Simulation summary

With the Boltzmann equation for a metal (on r2SCAN's electron-phonon coupling, with PBEsol's spin-orbit correction), we obtain for ε-Cu3Sn (space group Pmmn) an electron mean free path λ at 300 K (r2SCAN, with any SOC correction) of 16.0 nm, a phonon contribution to the electrical resistivity at 300 K at the r2SCAN level, with any spin-orbit coupling (SOC) correction included of 6.39 μΩ-cm, a 300 K resistivity of 8-nm-wide square nanowires from r2SCAN, corrected for spin-orbit interaction where applicable of 15.9 μΩ-cm, a τ_Drude (300 K, r2SCAN, SOC-corrected where applicable) of 13.9 fs, a resistivity anisotropy ρ_max/ρ_min of 1.31 and a smallest principal value of the phonon-limited resistivity tensor at 300 K of 5.58 μΩ-cm.
Calculations on ordered Mg0.75Cd0.25O (space group Pmn21, no. 31) (temperature: 300, mass of: Cd, mass: 24.3) with Boltzmann equation in r2SCAN+rVV10, with Cd's mass set to 24.3 yield a directionally averaged κ_L at 300 K from the r2SCAN phonon BTE with one element's mass altered of 38.72 W/(m K), a largest principal value of the r2SCAN BTE lattice thermal conductivity tensor at 300 K with the mass of one element artificially altered of 45.85 W/(m K), a lowest directional κ_L at 300 K (r2SCAN, phonon BTE, mass of one element altered) of 34.40 W/(m K), a ratio of maximum to minimum directional lattice thermal conductivity at 300 K from the Boltzmann transport equation with r2SCAN and an altered atomic mass for one element of 1.33, an isotopically pure average lattice thermal conductivity at 300 K (r2SCAN, BTE, one element's mass changed) of 40.73 W/(m K) and a mean phonon Γ/ω at 300 K (r2SCAN BTE, atomic mass of one species altered) of 0.55 %.
With PBEsol, with HSE06's band energies, we obtain for ordered Mg0.25Zn0.75Te (space group I-42m, no. 121) an electron mobility weighted by the density-of-states effective mass to the power 3/2 of 44 cm²/Vs and a c-axis electron mobility (tetragonal, trigonal or hexagonal) of 830 cm²/Vs.
With DFT-r2SCAN, we obtain for Ir2TiAl (space group I4/mmm, no. 139) a root-mean-square Fermi speed ⟨v_F²⟩^(1/2) of 3.60 10⁵ m/s, an a-axis plasma energy ħω_p of 4.46 eV, a plasma frequency ω_p along b of 4.46 eV and a plasma energy along the c direction of 1.69 eV.
Calculations on Li4V7O12 (space group C2/m, no. 12) with r2SCAN+U yield a G-modulus of 75 GPa and a modulus of elasticity in tension of 189 GPa.
Calculations on Sb3AsTe6 (space group P21/m, no. 11) with an independent-particle absorption spectrum (r2SCAN+rVV10, shifted to G0W0's gap) (remark: by direct transitions alone, 0.18 eV above the indirect gap) yield a photon energy at which the absorption coefficient reaches 1 μm⁻¹ of 0.51 eV.
With DFT-r2SCAN, we obtain for the orthorhombic LaYO3 (100) surface (space group Pnma, no. 62) a VBM depth below vacuum of 5.38 eV.
With DFT-HSE06, we obtain for SnO2 (space group P-3m1, no. 164) a calculated direct gap E_g^dir of 3.68 eV. Experimentally, SnO2 (rutile, P42/mnm) has a band gap of 3.5 eV.